{"compound": "amorphous SiO2 film surface with an areal OH density of 4.1/nm²", "system": "reaction O-H* + HfCl4 → O-HfCl3* + HCl at a full inhibitor layer of trimethoxy(propyl)silane (bound by Si(nPr)(OMe)3 + H* → SiC5H13O2* + CH4O; 2.8 per nm²), less one molecule per cell,, simulation cell cross-section 1.45 nm²", "method": "r2SCAN+rVV10", "remark": "an unconfirmed saddle; one patch of a glass that a learned potential made; the slab has a lower form", "H–Cl distance between the reacting atoms in the transition state [angstrom]": 1.43, "Hf–O distance between the reacting atoms in the transition state [angstrom]": 2.03, "O–H distance between the reacting atoms in the transition state [angstrom]": 1.35, "Hf–Cl distance between the reacting atoms in the transition state [angstrom]": 2.83}
{"compound": "amorphous Al2O3 film surface with an areal OH density of 7.2/nm²", "system": "reaction O-H* + MoOCl4 → O-MoOCl3* + HCl at a full inhibitor layer of (dimethylamino)trimethylsilane (bound by SiMe3(NMe2) + H* → SiC3H9* + C2H7N; 2.7 per nm²), less one molecule per cell,, simulation cell cross-section 1.11 nm²", "method": "r2SCAN+rVV10", "remark": "one patch of a glass that a learned potential made; the slab has a lower form", "H–Cl distance between the reacting atoms in the transition state [angstrom]": 1.51, "Mo–O distance between the reacting atoms in the transition state [angstrom]": 1.90, "O–H distance between the reacting atoms in the transition state [angstrom]": 1.29, "Mo–Cl distance between the reacting atoms in the transition state [angstrom]": 2.73}